DFT results

| compound | space group | case | functional | remark | formation enthalpy [eV atom⁻¹] |
|---|---|---|---|---|---|
| PbGa2O4 | Cc | - | PBE | doubtful: it includes the strain energy of another functional's geometry | -1.62 |
| H2TiWO6 | R3, No. 146 | - | PBE | doubtful: it includes the strain energy of another functional's geometry | -1.73 |
| Ba2TiSnO6 | P4mm, No. 99 | - | LDA | - | -3.07 |
| Au2ZnSnTe4 | I-42m | - | MACE-MPA-0 (machine-learned potential) | - | -0.20 |
| Hf2Zr3CN4 | I4mm, No. 107 | - | PET-OMat-S (machine-learned potential) | - | -1.66 |
| LiScZn2O4 | P4/mmm, No. 123 | - | TPSS | doubtful: it includes the strain energy of another functional's geometry | -1.82 |
| WMoSe3Te | P3m1 | - | LDA | doubtful: it includes the strain energy of another functional's geometry | -0.46 |
| Sn3GeSi6 | R3m, No. 160 | - | PBEsol | - | 0.14 |
| Mo2SeTe3 | - | sheet | PET-MAD-S 1.6 (machine-learned potential) | - | -0.40 |
| YScAl2N4 | Fmmm | - | SevenNet-0 (machine-learned potential) | - | -1.35 |
| ScGaAl2O6 | R3, No. 146 | - | PBEsol | - | -2.92 |
| Na4Sb3Br3 | Cm | - | PBE | - | -0.86 |